DFT results

Compound & Symmetry & Case & Functional & Remark & Result \\
\hline
4H-SiC & - & Fe$_{\mathrm{i}}$ defect, total magnetic moment 0 μB for q = +2 and 1 μB for q = +1, metastable configuration at q = +1 & DFT-r2SCAN & such values missed their lab check & Franck–Condon shift d$_{FC}$ in charge state +2, from the geometry of charge state +1 0.37 eV; Huang–Rhys factor for lattice relaxation after the charge-state change +1 → +2, evaluated in charge state +2 5.5; effective phonon energy at charge +2, +2/+1 configuration coordinate 60 meV; Franck–Condon shift d$_{FC}$ in charge state +1, from the geometry of charge state +2 0.35 eV; Huang–Rhys factor for lattice relaxation after the charge-state change +2 → +1, evaluated in charge state +1 5.2; effective phonon energy at charge +1, +2/+1 configuration coordinate 58 meV \\
baddeleyite-type HfO$_2$ & - & O$_{\mathrm{i}}$ defect, spin magnetic moments of 1 and 0 μB in charge states +1 and 0, respectively & DFT-HSE06 & from an extrapolated curve; such values missed their lab check & Franck–Condon shift d$_{FC}$ in charge state +1, from the geometry of charge state 0 1.27 eV \\
Si & - & nearest-neighbor Ge$_{\mathrm{Si}}$–V$_{\mathrm{Si}}$ pair, spin magnetic moments of 0 and 1 μB in charge states +2 and +1, respectively & HISS & such values missed their lab check & Franck–Condon shift d$_{FC}$ in charge state +2, from the geometry of charge state +1 0.10 eV; Huang–Rhys factor for lattice relaxation after the charge-state change +1 → +2, evaluated in charge state +2 5.4; effective phonon energy at charge +2, +2/+1 configuration coordinate 19 meV; Franck–Condon shift d$_{FC}$ in charge state +1, from the geometry of charge state +2 0.11 eV; Huang–Rhys factor for lattice relaxation after the charge-state change +2 → +1, evaluated in charge state +1 5.4; effective phonon energy at charge +1, +2/+1 configuration coordinate 20 meV \\
quartz (SiO$_2$) & P3$_2$21 & Au$_{\mathrm{i}}$ defect, total magnetic moment 1 μB for q = 0 and 0 μB for q = -1, metastable configuration at q = -1 & DFT-r2SCAN & one charge is never the lowest (negative U); such values missed their lab check & Franck–Condon shift d$_{FC}$ in charge state 0, from the geometry of charge state -1 1.15 eV; Huang–Rhys factor for lattice relaxation after the charge-state change -1 → 0, evaluated in charge state 0 28; effective phonon energy at charge 0, 0/-1 configuration coordinate 32 meV; Franck–Condon shift d$_{FC}$ in charge state -1, from the geometry of charge state 0 1.27 eV; Huang–Rhys factor for lattice relaxation after the charge-state change 0 → -1, evaluated in charge state -1 29; effective phonon energy at charge -1, 0/-1 configuration coordinate 35 meV \\
beta-Si$_3$N$_4$ & - & Si$_{\mathrm{i}}$ defect, total magnetic moment 1 μB for q = -3 and 0 μB for q = -4, metastable configuration at q = -4 & DFT-HSE06 & an unsure charge correction; such values missed their lab check & Franck–Condon shift d$_{FC}$ in charge state -3, from the geometry of charge state -4 0.64 eV; Huang–Rhys factor for lattice relaxation after the charge-state change -4 → -3, evaluated in charge state -3 8.7; effective phonon energy at charge -3, -3/-4 configuration coordinate 61 meV; Franck–Condon shift d$_{FC}$ in charge state -4, from the geometry of charge state -3 0.62 eV; Huang–Rhys factor for lattice relaxation after the charge-state change -3 → -4, evaluated in charge state -4 8.4; effective phonon energy at charge -4, -3/-4 configuration coordinate 61 meV \\
GaN & - & Sb$_{\mathrm{N}}$ defect, spin magnetic moments of 1 and 2 μB in charge states +3 and +2, respectively & DFT-HSE06 & the spin is unsure; a lower electronic state was found; such values missed their lab check & Franck–Condon shift d$_{FC}$ in charge state +3, from the geometry of charge state +2 0.70 eV; Franck–Condon shift d$_{FC}$ in charge state +2, from the geometry of charge state +3 1.96 eV \\